Hf-site Mg in monoclinic HfO₂ (P2₁/c, #14) (total magnetic moment 1 μB for q = +1 and 0 μB for q = 0) was studied in HISS + one-dimensional multiphonon theory with HSE06 coupling (remark: the same atoms are lower as another defect; the host also self-traps holes; from an extrapolated curve; near or past the s-wave limit, so it only shows fast capture; such values missed their lab check badly, and real capture can be far faster), where its σ_p (direct multiphonon, 300 K, q = 0) equals 9.4e-14 cm².